RPBE//r²SCAN+rVV10 run on α-cristobalite SiO2(101) with single silanols (one OH per surface Si) at 4.9 per nm², reaction O-SiMe3* + WF6 → O-WF5* + SiMe3F (inhibitor's displacement; following O-H* + SiMe3(NMe2) → O-SiMe3* + HNMe2; the grafted Si is bonded to one O of the surface), 1.63 nm² surface cell (remark: not checked against measurements) finished: reactant adsorption energy (negative if bound) = 0.29 eV, energy change on going from the separated reactants to the separated products = -0.40 eV, ΔE_rxn from the separated reactants to the adsorbed products, prior to desorption = 0.01 eV, desorption energy of the gaseous product = -0.41 eV
DD-PBE0 on HSE06 geometries run on monoclinic O2Zr, oxygen vacancy (VO), charge -1, spin 1/2, on the O site with 4 Zr at a mean 2.21 Å, about C1 symmetry, nucleus: Zr with 6 O at 2.11 to 2.22 Å, 3.31 Å from the atom with the most spin (remark: hardly checked against measurements for such a metal; the orbital term is left out, and may be large; the isotropic part lacks core polarization) finished: axial hyperfine parameter b of ⁹¹Zr (defined by A∥ = a + 2b) = -8.05 MHz
DFT (r2SCAN) run on monoclinic HfO2 (P21/c, monoclinic), nitrogen-on-oxygen substitution adjacent to a tin-on-hafnium substitution (NO–SnHf), charge state -1, at the O site coordinated by 4 Hf at 2.14–2.25 Å finished: O Bader charge (one atom, 3.1 Å from the defect center) = -1.29 e, O Bader charge (one atom, 3.2 Å from the defect center) = -1.29 e, O Bader charge (one atom, 3.3 Å from the defect center) = -1.30 e, O Bader charge (one atom, 3.4 Å from the defect center) = -1.29 e, O Bader charge (one atom, 3.5 Å from the defect center) = -1.35 e, Hf Bader charge (one atom, 3.6 Å from the defect center) = 2.64 e
r²SCAN+rVV10//rev-vdW-DF2 run on the reaction H2* → 2 H* on Ir(111) precovered with 2.5 (EtCp) per nm², 1.61 nm² cell (remark: the same calculation in rev-vdW-DF2 missed its lab check on clean surfaces' barriers; the saddle is mainly another motion than the bond's breaking) finished: reverse Ea relative to isolated adsorbed products = 1.36 eV, saddle-point energy with respect to the gaseous reactant = 0.23 eV
DFT (r2SCAN) run on AlIr (Pm-3m, cubic), free-standing 0.96 nm diameter [111] nanowire, 28-atom Al14Ir14 repeat unit (remark: this method missed its lab check on elements' work functions; magnetic here, unlike the bulk, perhaps spuriously) finished: work function = 4.89 eV
ωB97M-V/SMD//B3LYP-D4 with 12 explicit outer waters run on aqueous [RuO2(OH)(H2O)2]⁺, trigonal bipyramidal, singlet (remark: a closed shell was kept, though an open one is lower) finished: average combined charge of the outer solvating waters in the intrinsic atomic orbital scheme = 0.46 e
harmonic transition-state theory on optB88-vdW//rev-vdW-DF2 run on reaction Ru(C2H5)Cp(CO)2* + O* → Ru(C2H4)Cp(CO)2* + OH* on Ru(0001) (remark: the same calculation in rev-vdW-DF2 missed its lab check on barriers) finished: log10 of the forward reaction rate per site in s⁻¹ at unit coverages and 200 °C = -4.2, log10 of the forward reaction rate per site in s⁻¹ at unit coverages and 300 °C = -1.2, log10 of the forward reaction rate per site in s⁻¹ at unit coverages and 400 °C = 0.8, base-10 logarithm of the per-site reverse rate constant in s⁻¹ at 300 °C and unit coverages = -8.6
DFT (r2SCAN) run on amorphous In-Ga-Zn oxide (In:Ga:Zn = 1:2:1), In atom (neighbours O at 2.11, 2.19, 2.19, 2.26, 2.29 and 2.35 Å; nearest metal Ga at 3.12 Å; 4.2 Å from the defect) at an O vacancy holding one H (charge 0; as H on metal; the missing O was bonded to 1 In and 2 Ga; nearest metals In at 1.7 Å, Ga at 1.8 Å, In at 2.7 Å, Ga at 2.8 Å and Ga at 3.3 Å) (remark: a learned potential made the glass; it may ionize in a larger cell; this form is never the stable one in HSE06) finished: atomic s spin population ρs in the PAW sphere = 0.005 electrons, p-orbital spin population in the atom's PAW sphere = 0.002 electrons, d-orbital spin population in the atom's PAW sphere = 0.000 electrons
hybrid DFT (HSE06) run on diamond cubic Si, interstitial vanadium, charge +1, spin 2, about D2d symmetry, nucleus: Si with 4 Si at 2.33 to 2.41 Å and 1 V at 2.48 Å, 2.48 Å from the atom with the most spin, mean of 4 alike (remark: the ground state is unsure; the isotropic part lacks core polarization) finished: isotropic hyperfine constant a(²⁹Si) = 10.8 MHz, b(²⁹Si) (A∥ = a + 2b) = -1.65 MHz
B2GP-PLYP-D3(BJ)//ωB97X-D3(BJ) run on gas-phase dissociative ionization e⁻ + SeH(SiMe3) → Se(SiMe3) + H⁺ + 2 e⁻ (remark: not checked against measurements) finished: thermodynamic energy threshold E_thr at 0 K = 16.77 eV
HSE06 (partly with r²SCAN force constants) + T-matrix and Boltzmann transport run on 3C-SiC (F-43m), interstitial Ta, charge +3, no free-carrier scattering (remark: the same calculation in r2SCAN missed its lab check on dopants that give free carriers; the defect's scattering is probably a little low; may not be converged in the phonon mesh; from a small supercell, whose images affect the defect strongly; rough, as a distortion around the defect is nearly unstable) finished: threshold defect concentration (10% decrease in lattice thermal conductivity κ_lat, 300 K) = 9.6e+17 cm^-3, threshold defect concentration (50% decrease in lattice thermal conductivity κ_lat, 300 K) = 1.6e+19 cm^-3
HSE06 + transition-state theory with r²SCAN prefactors run on H interstitial in amorphous In-Ga-O (In:Ga = 1:1) (remark: a learned potential made the glass; the activation energy is too high, to judge by measurements) finished: standard deviation across samples of the Arrhenius activation energy of defect diffusion, charge state +1, 100 to 400 °C = 0.12 eV
HSE06 + Boltzmann transport with a constant mean free path run on Bi2Pt3S2 (I213, cubic), crystal structure from r2SCAN (remark: the same calculation in r2SCAN missed its lab check) finished: normal Hall coefficient at 295 K (low field, negative for n-type conduction) = 1.29 ×10⁻¹⁰ m³/C
HSE06 on r²SCAN geometries run on amorphous 2:1:3 indium-gallium-zinc oxide, O atom (neighbours Zn at 1.95 Å (which has 4 O), Zn at 2.01 Å (4 O), Zn at 2.08 Å (4 O), Ga at 2.10 Å (4 O); 2.51 Å from the defect) at an O vacancy (charge +1; the missing O was bonded to 2 In, 1 Ga and 1 Zn; nearest metals Ga at 1.8 Å, In at 2.3 Å, In at 2.4 Å, Zn at 2.5 Å and Ga at 3.2 Å) (remark: not checked against measurements; a learned potential made the glass; it may ionize in a larger cell; this form is never the stable one in HSE06) finished: oxygen-17 isotropic hyperfine coupling (HFC) = -59.9 MHz, ¹⁷O hyperfine principal value (smallest in magnitude) = -53.3 MHz, principal ¹⁷O hyperfine coupling constant of intermediate magnitude = -53.5 MHz, principal value of A(¹⁷O) with the largest magnitude = -72.8 MHz
PBEsol on rescaled r²SCAN geometries run on NZr (Fm-3m, cubic), free-standing 0.66 nm thick (111) film, 5 atomic layers, symmetric Zr termination (remark: not checked against measurements) finished: excess energy with respect to bulk at 0 K with metallic zirconium as the reference for surplus atoms = 0.457 eV per atom, excess energy per unit nominal surface area at 0 K with metallic zirconium as the reference for surplus atoms = 2.04 J m⁻²
RPBE + transition-state theory with r²SCAN vibrations run on SiY (Cmcm, orthorhombic), off-stoichiometric, +0.2 at.% Y (remark: the same calculation in r2SCAN missed its lab check on diffusion in compounds; a lower path may exist) finished: Ea(Df.u., ∥ a, 300 °C) for net transport of whole formula units, non-tracer = 4.17 eV, lg(D∥a/(cm²/s)) for net, non-tracer transport of complete formula units, T = 100 °C = -57.4, lg(D∥a/(cm²/s)) for net, non-tracer transport of complete formula units, T = 300 °C = -37.8, lg(D∥a/(cm²/s)) for net, non-tracer transport of complete formula units, T = 400 °C = -32.4
harmonic transition-state theory on RPBE//rev-vdW-DF2 run on the reaction SiI3CH3* → SiI2CH3* + I* on Si-terminated C54-TiSi2(111) finished: base-10 logarithm of the per-site reverse rate constant in s⁻¹ at 300 °C and unit coverages = 2.4, log10 of the probability of reaction per surface impingement from the gas at 300 °C = -11.8
harmonic transition-state theory on RPBE//rev-vdW-DF2 run on formation of SiH2* and dmap* from SiH2OCH(CH2N(CH3)2)(CH3)* on the Ni-terminated (100) facet of δ-Ni2Si (indexed with b < a < c), dmap: 1-dimethylamino-2-propoxide (remark: a much lower path may exist) finished: log10(kf/s⁻¹) at 200 °C = -0.4, log10(kf/s⁻¹) at 300 °C = 1.9, log10(kf/s⁻¹) at 400 °C = 3.5, base-10 logarithm of the per-site reverse rate constant in s⁻¹ at 300 °C and unit coverages = 6.3
DFT (r2SCAN) run on amorphous gallium zinc oxide with an atomic Ga:Zn ratio of 2:1, Zn atom (bonded to 4 O; to 5 O without the defect; 2.61 Å from the defect) at an O vacancy (charge 0; the missing O was bonded to 2 Ga and 2 Zn; nearest metals Ga at 1.4 Å, Ga at 1.6 Å, Zn at 2.1 Å, Zn at 2.6 Å and Ga at 3.4 Å) (remark: such values missed their lab check; a learned potential made the glass) finished: ⁶⁷Zn quadrupole coupling constant (C_Q) = -28.3 MHz, quadrupolar asymmetry parameter ηQ = 0.71
optB88-vdW//rev-vdW-DF2 run on the reaction Ta((CH3)3CNH)(NH3)* → Ta((CH3)3CNH2)(NH2)* on N-terminated ε-TaN(10-11) (remark: this method puts whole depositions too far uphill) finished: energy of reaction with all species adsorbed separately = -0.07 eV
r²SCAN on HSE06 geometries run on alpha-Al2O3 (R-3c, rhombohedral), fluorine-on-oxygen substitution adjacent to an aluminum vacancy (FO–VAl), charge 0, spin 1, about C1 symmetry, nucleus: Al with 6 O at 1.82 to 1.98 Å, 1.93 Å from the atom with the most spin (remark: the isotropic part lacks core polarization) finished: isotropic hyperfine parameter a for ²⁷Al = -10.8 MHz, ²⁷Al anisotropic hyperfine constant b (A∥ = a + 2b) = 0.55 MHz
hybrid DFT (HSE06) run on hawleyite (CdS), chromium-on-cadmium substitution (CrCd) (remark: less sure for a partly filled d or f shell; a charge may not be stable; this method missed its lab check) finished: ε(2+/+) − Ev = 0.05 eV, Ec − ε(2+/+) = 2.06 eV [measured: CdS (P63mc): defect level below the conduction band 1.5 eV (for Cr, donor, Cr2+(d4), approximate value)]
DFT (r2SCAN) run on AsGa (F-43m, cubic), tensile loading in the [210] direction, uniaxial stress state finished: lateral strain ε_lat normal to the plane containing the load axis and [001] at 30% longitudinal tensile strain = 0.4 %
transition-state theory on r²SCAN+rVV10 run on clean molybdenum (110) surface, reaction MoO2Br2 → MoO2Br* + Br* at a full inhibitor layer of bis(dimethylamino)dimethylsilane (bound by SiMe2(NMe2)2 → SiC6H17N2* + ½ H2; 2.0 per nm²), 1.54 nm² supercell, gas pressure 10 Pa (remark: not checked against measurements; from a constrained structure, not a true saddle; the adsorbed precursor is ionized, so this holds only at about one per cell; the inhibitors move aside, over an unknown barrier; the rate leaves out the wait in a deeper state, so may be far too fast; the top may be a constrained point on the way into the layer; with estimated vibrations) finished: Arrhenius activation energy of the surface reaction starting from the adsorbed state at 400 °C = 0.16 eV, log10(ν / s⁻¹) of the reaction out of the adsorbed state at 400 °C = 12.4, log10 of the rate constant from the adsorbed state in s⁻¹ at 400 °C = 11.1
DFT (LDA) run on Hf0.5Zr0.5O2 (polar orthorhombic, No. 29) doped with Y and Ta on 6.25% and 6.25% of the cation sites respectively, relaxed lattice parameters and positions (zero stress), one Hf14Zr14Y2Ta2O64 SQS, no configurational averaging (remark: not checked against measurements) finished: isotropic aggregate bulk modulus, (KV + KR)/2 = 228 GPa, isotropic aggregate shear modulus, (GV + GR)/2 = 112 GPa
DFT (r2SCAN) run on amorphous indium gallium oxide with an atomic In:Ga ratio of 2:1, O atom (bonded to 1 In and 3 Ga; 2.89 Å from the defect) at interstitial H (charge -1; as a hydroxyl; nearest metals Ga at 2.4 Å, In at 2.5 Å, Ga at 2.6 Å, In at 2.6 Å and In at 2.7 Å) (remark: such values missed their lab check; a learned potential made the glass; metals trap two of the electrons, and in HSE06 such forms are almost never as stable as charge +1) finished: ¹⁷O quadrupole coupling C_Q (eQV_zz/h) = 2.58 MHz, quadrupolar asymmetry parameter ηQ = 0.87
DFT (r2SCAN) run on rs-Al0.75Sc0.25N doped with 6.25 cat.% Be and compensated by V_N on 2.08% of the N sites, relaxed lattice parameters and positions (zero stress), one Al33Sc12Be3N47 SQS, no configurational averaging (remark: not checked against measurements) finished: unit-cell dimension a = 4.177 Å
r²SCAN+rVV10 run on β-Si3N4(0001) with 6.0 NH2 and 6.0 NH per nm², band of the symmetric C-H stretch of CH3 bonded to N (4 modes per cell) at the reacting site after the step N-H* + Hf(NMe2)4 → N-Hf(NMe2)3* + HNMe2, 1.5 nm² cell (remark: such values missed their lab check in r2SCAN+rVV10; the product may have lower forms) finished: harmonic wave number of the lowest-energy mode in the band = 2890 cm^-1, highest harmonic frequency in the band = 2933 cm^-1, ν̃_harm (E ⊥ surface) = 2922 cm^-1, harmonic IR band position for light polarized parallel to the surface = 2906 cm^-1
hybrid DFT (HSE06) run on normal spinel Al2MgO4, arsenic-on-oxygen substitution (AsO) finished: shortest As–Al separation, defect charge 0 = 2.34 Å, off-center displacement of As (charge state 0) = 0.54 Å, shortest As–Al separation, defect charge -1 = 2.28 Å, off-center displacement of As (charge state -1) = 0.46 Å
RPBE at r²SCAN's lattice run on bixbyite In2O3 (Ia-3), Mo on In's site next to interstitial O, charge +3, C1 symmetry, local vibrational mode: the only one found about its light atoms, mainly a stretch of O-O (remark: its lab check passed, but had no case like this; the defect has a further local mode, which wasn't calculated) finished: ν_harm = 903 cm^-1
PBEsol + Boltzmann transport with a constant mean free path run on GeRuTi (Ima2, orthorhombic), geometry optimized at the r²SCAN level, axis convention c < a < b (remark: the same calculation in r2SCAN missed its lab check; so anisotropic that a polycrystal's value can lie far from the mean) finished: low-field Hall coefficient R0 for H ∥ a at T = 295 K = -4.41 ×10⁻¹⁰ m³/C, ordinary RH (B ∥ b, B → 0, 295 K) = 10.0 ×10⁻¹⁰ m³/C, normal Hall coefficient at 295 K in a weak magnetic field parallel to c (negative for n-type conduction) = -11.5 ×10⁻¹⁰ m³/C, directionally averaged low-field Hall coefficient R0 at T = 295 K = -1.96 ×10⁻¹⁰ m³/C
TASK run on an O vacancy with added S near the interface of amorphous Al2O3 on amorphous InGaZnO4, 6.4 Å into the amorphous InGaZnO4 from interface 1 (remark: one site in one model; one charge is only metastable; the glass itself may hold the carrier; its depth differs with its charge; the same calculation in HSE06 missed its lab check) finished: (+3/+2) charge transition level above the a-InGaZnO4 VBM = -0.11 eV